Simulation summary

Compound; System; Method; Remark; Result
Lu-doped polar orthorhombic Hf0.5Zr0.5O2 (Pca2₁) with Lu on 6.25% of cation sites and charge-compensating vacancies on 1.56% of O sites; (111)-oriented film at +2% biaxial strain, single Hf15Zr15Lu2O63 special quasirandom structure; PBEsol; not checked against measurements; "unit-cell parameter a 5.288 Å; cell length b 5.086 Å; cell length c 5.114 Å"
Ca-doped SrTiO3 perovskite (4 Ca replacing Sr per 8 f.u.); single quasirandom Pm structure, (001) thin film at a biaxial misfit strain of +2%, pseudocubic lattice parameters a ≤ b; PBEsol; "not checked against measurements; for one orientation of the dopants"; "cell parameter a 3.940 Å; unit-cell dimension b 3.940 Å; unit-cell dimension c 3.788 Å; V per formula unit 58.82 Å^3"
yttrium- and gallium-doped Pca2_1 Hf0.5Zr0.5O2 with the two dopants on 6.25% and 6.25% of the cation sites respectively and 3.12% of the O sites vacant for charge compensation; σ = 0, single SQS configuration, Hf14Zr14Y2Ga2O62; LDA; not checked against measurements; "unit-cell parameter a 5.195 Å; cell length b 5.002 Å; cell length c 5.046 Å"
rock salt Al0.67Sc0.33N with Ge on 12.5% of the cation sites and compensating vacancies on 4.17% of the cation sites; stress-free, one quasi-random Al24Sc16Ge6N48 cell; r²SCAN; not checked against measurements; unit-cell parameter a 4.237 Å
Sr-doped polar orthorhombic ZrO2 (Pca2₁) with Sr on 6.25% of cation sites and charge-compensating vacancies on 3.12% of O sites; (111)-oriented film at -2% biaxial strain, single Zr30Sr2O62 special quasirandom structure; PBEsol; not checked against measurements; "unit-cell parameter a 5.238 Å; cell length b 5.036 Å; cell length c 5.104 Å"
cubic zinc-blende AlN with 8.33% of the cations substituted by Ca and 8.33% by Zr; σ = 0, single SQS configuration, Al40Ca4Zr4N48; r²SCAN; not checked against measurements; unit-cell parameter a 4.490 Å
rutile-type TiO2 with 1 Sn substituted for Ti per 8 formula units; (110)-oriented film, in-plane lattice fixed to that of MoO2, space group Cm (No. 8), axes as in undistorted rutile, chosen so that a ≤ b; LDA; not checked against measurements; "cell parameter a 4.734 Å; unit-cell dimension b 4.734 Å; unit-cell dimension c 2.758 Å; V per formula unit 30.89 Å^3; max(abs(α − 90°), abs(β − 90°), abs(γ − 90°)) 1.9 °"
ZnO:Cd (8.33 cat%), layered hexagonal structure with the layers fixed flat; σ = 0, single SQS configuration, Zn44Cd4O48; r²SCAN; not checked against measurements; "unit-cell parameter a 3.451 Å; cell length c 4.510 Å"
Zr-doped SrTiO3 perovskite (1 Zr replacing Ti per 4 f.u.); (110)-oriented film fully strained on SrRuO3, P1 symmetry, pseudocubic axes a ≤ b; LDA; "not checked against measurements; for one orientation of the dopants"; "cell parameter a 3.894 Å; unit-cell dimension b 3.911 Å; unit-cell dimension c 3.864 Å; V per formula unit 58.84 Å^3; average M–X–M angle between connected octahedra 164.2 °; max(abs(α − 90°), abs(β − 90°), abs(γ − 90°)) 1.1 °"
rock salt AlN with Ca on 4.17% of the cation sites and Hf on 4.17% of the cation sites; stress-free, one quasi-random Al44Ca2Hf2N48 cell; PBEsol; not checked against measurements; unit-cell parameter a 4.113 Å
wurtzite ZnO:Ge with 4.17% cation-site substitution and 4.17% of cation sites vacant for charge compensation; σ = 0, single SQS configuration, Zn44Ge2O48; LDA; not checked against measurements; "unit-cell parameter a 3.188 Å; cell length c 5.144 Å"
layered hexagonal Al0.75Sc0.25N (layers constrained to be planar) doped with 12.5% Zn on the cation sublattice and charge-compensated by 4.17% vacancies on the N sublattice; σ = 0, single SQS configuration, Al30Sc12Zn6N46; r2SCAN+rVV10; not checked against measurements; "unit-cell parameter a 3.420 Å; cell length c 4.289 Å"